Simulation summary

compound & symmetry & functional & remark & formation enthalpy [eV per atom] & experiment \\
\hline
Al5 Pd1 Y3 & No. 189 & HSE & doubtful: it includes the strain energy of another functional's geometry & -0.78 & - \\
hafnon (hafnium(IV) silicate) & - & r²SCAN+D3(BJ) & - & -3.49 & formation enthalpy -2050.6 kJ/mol (hafnon (zircon structure), 298 K, drop solution calorimetry) \\
K2 Mg1 P2 Sr1 & No. 115 & DFT-LDA & doubtful: it includes the strain energy of another functional's geometry & -0.65 & - \\
Au2 Hf3 Nb2 Ta1 & No. 107 & GGA-PBEsol & - & -0.24 & - \\
Pb3Zn2SeTe4 & R3m & GGA-PBEsol & - & -0.23 & - \\
Sc2MnRu2Sn & P-3m1 & r²SCAN+rVV10 & - & -0.51 & - \\
Ge2 Si1 Sn3 & No. 119 & rev-vdW-DF2 & - & 0.09 & - \\
Cu1 Mn1 P4 & No. 10 & GGA-PBEsol & - & -0.33 & - \\
Na1 Se4 Te1 Tl1 & No. 8 & MACE-MPA-0 (machine-learned potential) & - & -0.34 & - \\
Cl4 Cs2 O2 Ru1 & No. 139 & r²SCAN+D3(BJ) & - & -1.49 & - \\
Al3PAs2 & Pmm2 & r²SCAN & - & -0.67 & - \\
ordered Mg$_{0.5}$Hg$_{0.5}$S & No. 26 & GGA-PBEsol & - & -0.79 & - \\
Sc6Ga2N & Fm-3m & SCAN & doubtful: it includes the strain energy of another functional's geometry & -0.85 & - \\
Hf1 In9 Zr2 & No. 69 & r²SCAN & - & -0.28 & - \\
Cu1 Pd1 Sr2 & No. 160 & r²SCAN+D3(BJ) & - & -0.30 & - \\
NaCdP & F-43m & DFT-LDA & - & -0.31 & - \\